G0W0 with spin-orbit coupling run on chalcopyrite zinc tin phosphide finished: calculated band gap = 1.64 eV; vs experimental value: band gap = 1.45 eV (chalcopyrite, 300 K, direct, undoped)
GW (G0W0@r2SCAN) run on Sn3Os2 in P-4c2, no. 116 finished: calculated band gap = 0.51 eV